Computed values

We ran RPBE//rev-vdW-DF2 on the (100) face of nickel disilicide (NiSi<sub>2</sub>) (Fm-3m) (outer planes as cut: Si2/Ni/Si2/Ni at depths of 0.0/1.4/2.7/4.1 Å) (remark: not checked against measurements) and found that its work function is 4.70 eV. When NiSi2 (Fm-3m) is measured, the work function is 5.03 eV.
We ran r²SCAN+rVV10 on thiophene adsorbed on bare C54-TiSi2(001) (coverage 0.64 per nm², intact) (remark: not checked against measurements; the thin slab distorts; the surface is metastable, as it has a lower form) and found that its adsorption energy (negative if bound) is -1.78 eV.
When gaseous Bi(NH2)⁻ (anion of: amidobismuth) is calculated with ωB97M-V//ωB97X-D3(BJ), the ground-state spin multiplicity is 2.
When the reaction CH3C* → CH3* + C* on Sc/Si-terminated ScSi(010) (axes c < a < b) is calculated with harmonic transition-state theory on optB88-vdW//rev-vdW-DF2 (remark: the same calculation in rev-vdW-DF2 missed its lab check on barriers; the program warned about an electronic state), the log10 of the backward rate constant in s⁻¹ (300 °C, per site at unit coverages) is 3.1.
We ran PBEsol on r²SCAN geometries on glide on (001) with slip vector 1/2[110] in niobium carbide (NbC) (Fm-3m) (remark: not checked against measurements) and found that its unstable stacking fault energy (relaxed only along the normal) is 2398 mJ/m².
When subsurface interstitial F under the Si-terminated tetragonal MoSi2(112) surface (the most weakly bound atom of an adsorbed layer of 4.8 F atoms/nm² (4 per cell), with the others left on the surface, most stable site 2.15 to 4.3 Å deep) is calculated with BEEF-vdW on rescaled rev-vdW-DF2 geometries (remark: the same calculation in rev-vdW-DF2 missed its lab check on pure metals; metastable, as a structure with a displaced host atom lies lower), the energy relative to F on the surface is 5.78 eV.
We ran transition-state theory on ωB97M(2)//PBE0-D3(BJ) on the gas-phase reaction SiHMe(OEt)2 + HF → SiMeF(OEt)2 + H2 (remark: not checked against measurements; the barrier from the reactants' complex may be much higher) and found that its log10 of the rate per molecule in s⁻¹ under 100 Pa of the co-reactant (200 °C) is -9.2, its log10 of the rate per molecule in s⁻¹ under 100 Pa of the co-reactant (300 °C) is -7.2 and its log10 of the rate per molecule in s⁻¹ under 100 Pa of the co-reactant (400 °C) is -5.8.
We ran optB88-vdW//rev-vdW-DF2 on the dissociation of adsorbed SiBr<sub>2</sub>N(CH<sub>3</sub>)<sub>2</sub> into adsorbed N(CH<sub>3</sub>)<sub>2</sub> and SiBr<sub>2</sub> on Si-terminated ZrSi<sub>2</sub>(021) (lattice parameters c < a < b) (remark: the same calculation in rev-vdW-DF2 missed its lab check) and found that its activation barrier from the adsorbed reactant is 0.54 eV.
When a Si dangling bond back-bonded to two Si atoms and one O atom near the interface of a Si(001)/SiO<sub>2</sub>/Al-doped HfO<sub>2</sub> stack (0.5 Å into the Si from interface 4, the lower (001) face of Si against SiO2) is calculated with HSE06 (remark: one site in one model; shallow levels aren't counted), the stable charge with the Fermi level at the VBM of Si is 1 e and the stable charge with the Fermi level at the CBM of Si is 0.00 e.
We ran r²SCAN+rVV10 on the reaction [C3H8N]* + Hf(NMe2)4 → NMe2* + [C3H8N]Hf(NMe2)3* (Hf(NMe2)4 = tetrakis(dimethylamido)hafnium) at a full inhibitor layer of trimethylamine (bound by NMe3 → C3H8N* + ½ H2; 3.4 per nm²), less one molecule per cell, on clean (110) surface of tungsten (1.48 nm² cell) (remark: an unconfirmed saddle) and found that its reacting Hf-N distance at the transition state (shorter of two) is 2.36 Å, its reacting Hf-N distance at the transition state (longer of two) is 3.03 Å and its reacting N-W distance at the transition state is 2.14 Å.
When perovskite-phase LaLuO<sub>3</sub> ((001) film at -2% biaxial strain, space group P21/m) is calculated with HSE06 on r²SCAN+rVV10 geometries (remark: not checked against measurements; 4f levels left out), the theoretical band gap is 6.53 eV.
We ran PBEsol on Co substituting for Al at the Σ3 (112)[1-10] symmetric tilt grain boundary in CsCl-type RuAl (4.59 solute atoms per nm²) and found that its magnetic moment of the Co solute is 1.39 μB.
We ran BEEF-vdW on rev-vdW-DF2 geometries on an ordered monolayer of the carboxylic acid C3H6O2 (R-COOH → RCOO* + H*, R = ethyl, H* on a surface anion) on pristine (-111) facet of monoclinic-phase ZrO<sub>2</sub> (remark: this kind of calculation missed its lab check) and found that its packing density with the lowest energy per molecule (out of 2.25 and 4.51) is 2.25 molecules/nm².
When the gas-phase dissociation MoO2Cl2(NHMe2) → MoO2Cl2 + HNMe2 is calculated with ωB97M-V//ωB97X-D3(BJ) (remark: not checked against measurements), the bond dissociation energy at 0 K is 0.94 eV.
We ran PBEsol ΔSCF on r²SCAN+rVV10 geometries on a C atom (bonded to 3 H and C) of intact adsorbed EtOH on dehydrated amorphous SiO<sub>2</sub> with strained, exposed Si sites and 1.4 free OH/nm² (coverage 0.69 per nm²) (remark: its lab check passed, but had no case like this; one small patch, and a learned potential made the glass; the surface is metastable, as it has a lower form) and found that its core-level C 1s binding energy (from the vacuum level of the adsorbate-free surface, calibrated to one measured line) is 291.36 eV.
We ran scalar-relativistic r²SCAN on a free pair of neutral argon and iron atoms (lowest electronic state found, the interaction energy over the bare nuclei's repulsion) (remark: not checked against measurements) and found that its screening function (0.5 Å apart) is 0.0674, its screening function (0.6 Å apart) is 0.0464, its screening function (0.7 Å apart) is 0.0300, its screening function (0.8 Å apart) is 0.0197, its screening function (0.9 Å apart) is 0.0138 and its screening function (1 Å apart) is 0.0101.